Within BEEF-vdW, Pd(Ir) in CaIr4Si4Zr (space group P4/mmm) (1 out of 12) (remark: doubtful: it includes the strain energy of another functional's geometry) is found to have an energy of substitution of 0.6 eV.
Neutral V(Rh) (site 3 of 3) in As3AuLa2Rh4 (space group P-4m2) (30 atoms/cell) was studied in PBEsol, where its density of electronic states g(E) within roughly 0.4 eV on either side of the Fermi level equals 0.609 states/eV per atom.
Within r²SCAN, MnPd3Pt2 (space group C2) (remark: not the ground state) is found to have a calculated E_gap of 0.0 eV.
Within HSE06, Ag3PdSr2Zn4 (space group P-4m2) is found to have a bulk modulus K of 54 GPa.